First-principles data

CdHgZn3Te5 (#8) / PET-OMat-S (machine-learned potential) / shear modulus (Hill average): 18.03 GPa / Young's modulus (Hill average): 46.80 GPa / Poisson's ratio (Hill average): 0.297 / longitudinal speed of sound in a polycrystal: 3.251 km/s / transverse speed of sound in a polycrystal: 1.746 km/s / elastic Debye temperature: 182.4 K